Formula	Symmetry	Functional	Ionisation energy by G0W0 [eV]	Electron affinity by G0W0 at the most stable face [eV]
Zn$_3$TeO$_4$F$_4$(20$\bar{1}$) surface	P2/m, monoclinic	band alignment in G0W0 (on r²SCAN's bands)	9.95	5.97
Ba$_3$TeS$_2$(01$\bar{1}$2) surface	P$\bar{3}$m1, trigonal	band alignment in G0W0 (on r²SCAN's bands)	5.17	2.15